Simulation summary

Within hybrid DFT (HSE06), ordered Rb0.5Na0.5Ag2AuS2 (space group C2/m) (remark: doubtful: the cell and its end members may not have kept one structure) is found to have an energy of mixing from RbAg2AuS2 and NaAg2AuS2 in the C2/m structure of 7.681 meV/atom.